First-principles data

ωB97X-D3(BJ) run on gaseous Ga(OAc)2⁻, singlet, rearranged, anion of: bis(acetato)gallium finished: ZPVE = 2.764 eV
scalar-relativistic r2SCAN run on an isolated pair of neutral I and Ir atoms, lowest electronic state found, classical scattering by the repulsive part of the potential, by centre-of-mass energy (remark: not checked against measurements) finished: momentum-transfer cross section at 100 eV = 5.71 Å², momentum-transfer cross section at 300 eV = 3.81 Å², momentum-transfer cross section at 1000 eV = 2.21 Å², momentum-transfer cross section at 3000 eV = 1.24 Å²
HISS run on fluorine-on-oxygen substitutional defect in amorphous indium-gallium-zinc oxide (In:Ga:Zn molar ratio of 2:1:2), O site originally coordinated by two Zn (2.03, 2.08 Å) and two In (2.11, 2.25 Å), Fermi level at the CBM, relative to ½F2 and ½O2 (remark: a learned potential made the glass; not checked against measurements; one site in one model) finished: charged-state formation energy (q = -1) = -0.13 eV
scalar-relativistic r2SCAN run on free pair of neutral potassium and cobalt atoms, lowest-energy electronic state found finished: HOMO eigenvalue at an interatomic distance of 0.2 Å = -3.87 eV, HOMO eigenvalue at an interatomic distance of 0.25 Å = -3.04 eV, HOMO eigenvalue at an interatomic distance of 0.3 Å = -4.02 eV, HOMO eigenvalue at an interatomic distance of 0.35 Å = -3.70 eV, HOMO eigenvalue at an interatomic distance of 0.4 Å = -3.43 eV, HOMO eigenvalue at an interatomic distance of 0.45 Å = -3.20 eV
r2SCAN-D4//PBE0-D3(BJ) run on gas-phase reaction YCp2(NEtMe) → YCp2 + NEtMe (remark: not checked against measurements) finished: bond dissociation enthalpy, ΔH_298 = 328.1 kJ/mol
B2GP-PLYP-D3(BJ)//ωB97X-D3(BJ) run on dissociative electron capture by gaseous AlCl3(C2H4) to form the AlCl3⁻ anion and neutral C2H4 (remark: not checked against measurements) finished: thermodynamic threshold energy at 0 K = -0.78 eV
r2SCAN run on N_O in amorphous Ga-Zn oxide (Ga:Zn = 5:1), site: O, original coordination: 3 Ga (1.84, 1.92, 1.96 Å), Fermi level: CBM, reference states: ½N2 and ½O2 (remark: a learned potential made the glass; not checked against measurements, and a related check on crystals missed; one site in one model) finished: charged-state formation energy (q = +1) = 6.41 eV, charged-state formation energy (q = -1) = 3.65 eV
RPBE-D3//r2SCAN+rVV10 run on AlCl3 adsorbed on chlorinated rutile TiO2(110) with 2.6 terminal and 2.6 bridging Cl per nm², undissociated, 0.87 molecules/nm² (remark: not checked against measurements; depends on the slab's thickness) finished: adsorption energy referenced to half a gas-phase Al2Cl6 molecule = -0.80 eV